First-principles data

HSE06 hybrid DFT predicts that missing O atom near the interface of amorphous Y2O3 with amorphous SiO2 (1.3 Å deep in the a-SiO2 layer measured from interface 1, bonded to 2 Si and 1 Y) (remark: one site in one model; this method missed its lab check) has an isotropic Si-29 hyperfine coupling of the atom with the most spin (charge state +1) of -751.8 MHz.
HSE06 hybrid DFT gives Cl at an O vacancy near the interface of a HfO2/SiO2 stack on Si(001) (0.1 Å into amorphous SiO2 from interface 1, the upper Si(001) face against SiO2) (remark: one site in one model; the passivant doesn't stay bonded at the defect; its rebonding leaves an atom further out short of a bond; this method missed its lab check) an isotropic Si-29 hyperfine coupling of the atom with the most spin (charge state 0) of -176.8 MHz.
HSE06 hybrid DFT gives interstitial H near the interface of ZrO2/SiO2 on Si(001) (0.7 Å into the amorphous SiO2 from interface 2, the first interface of SiO2 with ZrO2, bonded to 1 O at charge +1, bonded to 1 Zr at charge -1) (remark: one site in one model; the H stays a proton, with its electrons on the stack's own atoms; this method missed its lab check) an isotropic Si-29 hyperfine coupling of the atom with the most spin (charge state 0) of -782.5 MHz.
HSE06 hybrid DFT gives interstitial H near the interface of Al2SiO5 on GaN(0001) (5.0 Å into the amorphous Al2SiO5 from interface 1, the Ga face, (0001), of GaN against Al2SiO5, bonded to 1 O at charge +1, bonded to 1 Si at charge -1) (remark: one site in one model; the H stays a proton, with its electrons on the stack's own atoms; this method missed its lab check) an isotropic Si-29 hyperfine coupling of the atom with the most spin (charge state 0) of -464.9 MHz.